First-principles data

With r²SCAN, we obtain for the Al₅CuMn₄(110) surface (P4/mmm) (5.8 Å film) an average DOS within approximately ±0.2 eV of the Fermi level of 0.498 states/eV per atom, a spin polarisation near the Fermi level of -49.77 % and a highest spin moment of any atom of 3.896 Bohr magnetons.